crystal; symmetry; system; theory; remark; result
wurtzite Al0.67Sc0.33N with substitutional Be on 12.5% of cations, charge-compensated by N vacancies on 4.17% of the N sublattice; -; zero stress, one Al26Sc16Be6N46 special quasirandom structure (SQS); r2SCAN; -; v_L along c at constant D 8.48 km/s
amorphous InGaZnO_x (In/Ga/Zn molar ratio 1/3/2); -; "O atom (neighbours Ga at 1.86 Å (which has 4 O), Zn at 1.97 Å (4 O), In at 2.14 Å (5 O); 2.59 Å from the defect) at an O vacancy holding two H (charge 0; as two H on metals; the missing O was bonded to 1 In, 1 Ga and 2 Zn; nearest metals Zn at 1.7 Å, Ga at 1.9 Å, Zn at 2.3 Å, In at 2.4 Å and Zn at 3.5 Å)"; HSE06 on r2SCAN geometries; "such values missed their lab check; a learned potential made the glass"; "C_Q(¹⁷O) 5.61 MHz; quadrupolar asymmetry parameter η_Q 0.74"
an adlayer of atomic I on Co/Si-terminated CoSi2(110); -; 1.21 nm² cell; optB88-vdW//rev-vdW-DF2; not checked against measurements; "ΔE_f per adsorbate at 5.8 nm^-2 vs. I2(g), mean -1.42 eV; ΔE_f per adsorbate at 6.6 nm^-2 vs. I2(g), mean -1.34 eV; ΔE_f per adsorbate at 7.4 nm^-2 vs. I2(g), mean -1.29 eV"
gas-phase reaction TaEtCl4 → TaCl4 + Et; -; -; ωB97M-V//PBE0-D3(BJ); -; "BDE_298 206.1 kJ mol⁻¹; reaction Gibbs free energy at 298 K and 1 bar 149 kJ mol⁻¹; reaction Gibbs free energy at 500 K and 1 bar 111 kJ mol⁻¹; reaction Gibbs free energy at 700 K and 1 bar 73 kJ mol⁻¹"
gas-phase dissociative ionization e⁻ + MoCp(allyl)(CO) → MoCp(CO)⁺ + allyl + 2 e⁻; -; -; ωB97M-V//ωB97X-D3(BJ); "not checked against measurements; a ground state's spin is unsure"; thermodynamic threshold energy at 0 K 9.77 eV
decomposition of surface-bound CH2C(CH)OH to surface-bound CH2C(CH)O and hydrogen adatom on Pt(111); -; -; rev-vdW-DF2; not checked against measurements; reaction energy relative to isolated adsorbed species, without coadsorbate interactions 0.27 eV
Hf(OEt)4 adsorbed on TiN(111), with a full layer of O in the places of the next N; -; coverage 0.68 per nm², reacted: split into HfC6H15O3 (on O) and C2H5O (on Ti), 1 Hf-O bond opened; rev-vdW-DF2; "not checked against measurements; an idealized termination; counts from the monomer, though the vapour can be largely dimers; other products may be lower"; adsorption energy with surface reaction, referenced to the gas-phase molecule (exothermic negative) -2.48 eV
the gas-phase dissociative ionization e⁻ + SiHFClBr → SiHFBr⁺ + Cl + 2 e⁻; -; -; B2GP-PLYP-D3(BJ)//ωB97X-D3(BJ); not checked against measurements; thermodynamic threshold energy at 0 K 12.62 eV
elementary step SiHOC(CH3)(CHC(CH3)(O))(ads) → acac(ads) + SiH(ads) on the Cu(111) surface; -; acac: acetylacetonate; harmonic transition-state theory on rev-vdW-DF2; this method missed its lab check on barriers; "log10(k_f/s⁻¹) at 200 °C 4.6; log10(k_f/s⁻¹) at 300 °C 6.0; log10(k_f/s⁻¹) at 400 °C 7.0; log10 of the reverse reaction rate per site in s⁻¹ at unit coverages and 300 °C 10.4"
free-standing monolayer 1H-MoS2 with one Mo vacancy; -; in a periodic sheet of 80 atoms; HSE06-D3(BJ) on r2SCAN+rVV10 geometries; -; computed gap between the filled and empty levels at Γ 0.90 eV
amorphous hydrogenated silicon nitride (SiN:H) with 20 atomic percent hydrogen (simulation cell Si44N62H26); -; one CH4 molecule, guest stationary in the most stable position of one cell, its centre 2.09 Å from the nearest atom of the empty glass, nearest guest–host pair H–H at 1.94 Å; r2SCAN+rVV10; the glass is a bond-switching model; "ω_harm of the guest (13th highest mode, fixed host) 250 cm-1; ω_harm of the guest (14th highest mode, fixed host) 230 cm-1; ω_harm of the guest (15th highest mode, fixed host) 210 cm-1"
aqueous conversion of [Ce(C2O4)(H2O)6]²⁺ (square antiprismatic, singlet, ligand bound by 2 carboxyl O) to [Ce(C2HO4)(OH)(H2O)6]²⁺ (dodecahedral, singlet, ligand bound by 1 carboxyl O, protonated at carboxyl O); -; "balanced by liquid water; ligand, in any protonation state: oxalate"; r2SCAN-D4/SMD//B3LYP-D4 with no outer waters; not checked against measurements; ΔG° at 25 °C 22.2 kJ mol⁻¹
aluminum antimonide (AlSb); No. 216; carbon at the aluminum position (C_Al), defect charge of +1; HSE06 (partly with r2SCAN force constants) + T-matrix; "not checked against measurements; the defect's scattering is probably a little low; a weak resonance can come from the cell's size"; phonon frequency at the scattering resonance 3.2 THz
α-cristobalite SiO2(101) with 4.9 single silanols per nm²; -; "Hf atom (in Br2HHfO; bonded to O and 2 Br, and to 2 O of the surface) of the adsorbed product of the step O-HfBr3* + H2O → O-HfBr2(OH)* + HBr (earlier: HfBr4 binds at O-H and loses Br as HBr), coverage 0.61 per nm²"; HSE06 ΔSCF on r2SCAN+rVV10 geometries; "its lab check passed, but had no case like this; its calibration, in a metal, may not carry over; the product may have lower forms; less sure for a transition metal in a compound"; Hf 4f7/2 binding energy (referenced to the vacuum level of the adsorbate-free surface, calibrated to one measured line) 22.56 eV
an isolated pair of neutral Cr and Ge atoms; -; lowest electronic state found, classical scattering by the repulsive part of the potential, Ge striking Cr at rest, by laboratory energy; scalar-relativistic r2SCAN; not checked against measurements; "nuclear stopping cross section at 240 eV 427 eV Å²; nuclear stopping cross section at 719 eV 781 eV Å²; nuclear stopping cross section at 2397 eV 1320 eV Å²; nuclear stopping cross section at 7191 eV 2030 eV Å²"
α-alumina; -; nitrogen-hydrogen pair (N_O–H_i), charge +1, spin 1/2, about C1 symmetry, nucleus: Al with 5 O at 1.83 to 1.94 Å, 1 N at 1.93 Å and 1 H at 2.06 Å, 1.93 Å from the atom with the most spin; r2SCAN on HSE06 geometries; the isotropic part lacks core polarization; "isotropic ²⁷Al HFCC -18.8 MHz; axial hyperfine coupling constant b of ²⁷Al with A∥ = a + 2b 1.49 MHz"